Computed values

Crystal & Symmetry & Case & Method & Remark & Result \\
\hline
K2NiF4-type Sr2CrO4 & - & spins parallel & r2SCAN-L & - & N(E) within ~0.4 eV of E_F 0.349 states/eV per atom; electron spin polarization in an energy window around E_F 99.35 %; max. atomic spin moment m_s 1.861 μB \\
Ta3O8 & Pmma & +1.5% uniaxial strain along [010] & LDA & - & N(E) within ~0.4 eV of E_F 0.409 states/eV per atom \\
Cu9In2Ge & P4/mmm & -1% biaxial strain in the (110) plane & r2SCAN & - & N(E) within ~0.4 eV of E_F 0.292 states/eV per atom; strain energy 1.964 meV atom⁻¹; avg. in-plane stress (+ = tension) -2.326 GPa \\
Mo2Pt2Se5Te3 & P3m1 & - & r2SCAN+rVV10 & - & N(E) within ~0.4 eV of E_F 0.429 states/eV per atom \\
TaTi3V6W2 & R-3m & R-3m order with 12% unlike pairs & PBEsol & - & N(E) within ~0.4 eV of E_F 1.510 states/eV per atom; energy per atom referenced to the R3m atomic arrangement 1.564 meV atom⁻¹ \\
Pt4PdFe7 & P-1 & - & r2SCAN & - & N(E) within ~0.4 eV of E_F 0.678 states/eV per atom; electron spin polarization in an energy window around E_F -60.00 %; max. atomic spin moment m_s 3.068 μB \\
SnPt4S7Se3 & P3m1 & at 3 GPa & r2SCAN+D3(BJ) & - & N(E) within ~0.4 eV of E_F 0.111 states/eV per atom \\
ZrPtGe & Pnma & +1% biaxial strain in the (001) plane, other dimensions held & LAK & - & N(E) within ~0.4 eV of E_F 0.238 states/eV per atom \\
Mo12Al3Ir & Fm-3 & on the lattice of Mo12Co3Ir & r2SCAN & - & N(E) within ~0.4 eV of E_F 0.657 states/eV per atom \\
CdSn2S3 & Cmcm & - & rev-vdW-DF2 & - & N(E) within ~0.4 eV of E_F 0.088 states/eV per atom; energy per atom referenced to the I4/mmm atomic arrangement 1.658 meV atom⁻¹ \\
Al6Pd5Ni & Immm & on the lattice of Fe6Pd5Ni & r2SCAN & - & N(E) within ~0.4 eV of E_F 0.368 states/eV per atom \\
Sr2Ca2Ga3GeN4 & Pm & - & r2SCAN & - & N(E) within ~0.4 eV of E_F 0.166 states/eV per atom \\
Pt9AuSn2 & P4/mmm & - & PBEsol & - & N(E) within ~0.4 eV of E_F 0.785 states/eV per atom \\
Nb5WC3N3 & P3m1 & -2.25% biaxial strain in the (10-10) plane, other dimensions held & BEEF-vdW & - & N(E) within ~0.4 eV of E_F 0.368 states/eV per atom \\
Ir3Fe3Pt & Cmcm & - & TM & - & N(E) within ~0.4 eV of E_F 0.999 states/eV per atom; max. atomic spin moment m_s 2.797 μB \\
Y5O7 & C2/m & +1.5% uniaxial strain along [010] & WC & - & N(E) within ~0.4 eV of E_F 0.140 states/eV per atom \\
1T'-MoTe2 & - & at 1 GPa & optPBE-vdW & - & N(E) within ~0.4 eV of E_F 0.381 states/eV per atom \\
VPd5Te & P4/mmm & -0.75% uniaxial strain along [001] & r2SCAN & - & N(E) within ~0.4 eV of E_F 0.719 states/eV per atom; max. atomic spin moment m_s 1.898 μB \\
Zr4S2Se5Te & P3m1 & - & MS-B86bl & - & N(E) within ~0.4 eV of E_F 0.210 states/eV per atom \\
NbPt4S6Se4 & P3m1 & +1.6% uniaxial strain along [11-20] & HSE06 & - & N(E) within ~0.4 eV of E_F 0.133 states/eV per atom \\
Mn4Hg2S5Se & P3m1 & - & PBEsol & - & N(E) within ~0.4 eV of E_F 0.291 states/eV per atom; electron spin polarization in an energy window around E_F -59.53 %; max. atomic spin moment m_s 4.335 μB \\
Fe4Pd4Pt5 & I4/m & - & SCAN+rVV10 & - & N(E) within ~0.4 eV of E_F 0.654 states/eV per atom; electron spin polarization in an energy window around E_F -41.85 %; max. atomic spin moment m_s 3.397 μB \\
LaPdAl & Pnma & on the lattice of GdPdAl & PBEsol & - & N(E) within ~0.4 eV of E_F 0.500 states/eV per atom \\
TaMo3S8 & Imm2 & on the lattice of TaMo3Se8 & vdW-DF2 & - & N(E) within ~0.4 eV of E_F 0.287 states/eV per atom \\
PtSSe & R-3m & R-3m order with 38% unlike pairs & GFN1-xTB (tight binding) & - & N(E) within ~0.4 eV of E_F 0.199 states/eV per atom \\
Sc4Mn4PbSi3 & I4mm & spins ferromagnetic & HSE06 & - & N(E) within ~0.4 eV of E_F 0.320 states/eV per atom; electron spin polarization in an energy window around E_F -43.20 %; max. atomic spin moment m_s 4.163 μB \\
HfTa2Ir3Zn6 & Cmm2 & - & r2SCAN & - & N(E) within ~0.4 eV of E_F 0.445 states/eV per atom \\
Ti2PtSiGe & Cmmm & - & HSE06 & doubtful: the average over energy may be far from the value at the Fermi level itself, and can even change the other way & N(E) within ~0.4 eV of E_F 0.410 states/eV per atom \\
U2RuGa8 & P4/mmm & - & PBEsol & not the ground state & N(E) within ~0.4 eV of E_F 1.163 states/eV per atom; electron spin polarization in an energy window around E_F 34.17 % \\
AgCuSnTe3 & P21/m & - & HSE06 & - & N(E) within ~0.4 eV of E_F 0.347 states/eV per atom \\
LaYRh2In4 & C2/m & - & SCAN & - & N(E) within ~0.4 eV of E_F 0.462 states/eV per atom \\
SrTaO3 & I4/mcm & - & AM05 & - & N(E) within ~0.4 eV of E_F 0.238 states/eV per atom \\